{"compound": "(1 0 0)-oriented double perovskite barium magnesium tungstate surface", "method": "r2SCAN meta-GGA", "surface energy [J/m²]": 1.30}
{"compound": "TlAc3O3", "space_group": "C2/m", "method": "r2SCAN+rVV10", "volume [Å³ per atom]": 24.9}